Simulation summary

PET-MAD-S 1.6 (machine-learned potential) gives AlGaB2As4 (P-42m) a Hill shear modulus of 66.49 GPa, an isotropic Young's modulus in the Voigt–Reuss–Hill (VRH) scheme of 160.3 GPa, a maximum phonon frequency at Γ (simulation cell) of 609.6 cm⁻¹, a ν (Hill average) of 0.205, a calculated Vickers hardness (empirical relation) of 10.04 GPa and a polycrystalline longitudinal sound velocity of 6.108 km/s.